Calculated properties

## bare a-InGaZnO₄ surface, surface In atom (bonded to 3 O; 0.9 Å below the adsorbate-free surface's top heavy atom) beside reacted AlMe2Cl (split into CH3AlCl (on O) and CH3 (on O)), coverage 0.86 × 10¹⁴ cm⁻²
PBEsol ΔSCF on r²SCAN+rVV10 geometries results
remark: its lab check passed, but had no case like this; one small patch, and a learned potential made the glass; other products may be lower
In 3d5/2 binding energy shift relative to the substrate peak: 0.60 eV